Within r2SCAN meta-GGA, LuIrBe (I41md) is found to have a ρ_calc of 12.47 g/cm³, a formation energy ΔEcp relative to the most competing phases of 48 meV/atom, an energy of cohesion of 5.80 eV/atom and a total density of states (TDOS) at EF of 0.39 per eV per atom.
Within DFT (PBE), CePt (Pm-3m) is found to have a net magnetization of 0.47 μB/atom.
Na2HgS2 (C2/m) was studied in r2SCAN meta-GGA, where its enthalpy of formation equals -0.91 eV/atom.
Within G0W0 from r2SCAN, B1 BaS (start: r²SCAN) is found to have a smallest vertical quasi-particle gap at the G₀W₀ level with an r²SCAN reference of 4.01 eV and a lowest direct bandgap relative to the fundamental bandgap (one-shot GW from r2SCAN) of 0.14 eV. In the lab, BaS (Fm-3m) shows a smallest direct gap of 3.94 eV (NaCl structure, 2 K, at X).